Formula	Space group	Theory	Bulk modulus [GPa]
Ni3InSn2	P6/mmm, no. 191	MACE-MPA-0 (machine-learned potential)	103
Zr3TaIn2C2	P3m1, no. 156	r2SCAN meta-GGA	136
CaSiS3	Pm-3m, no. 221	r2SCAN meta-GGA	78
Ag2MnSO6	R3, no. 146	SevenNet-0+D3(BJ) (machine-learned potential)	114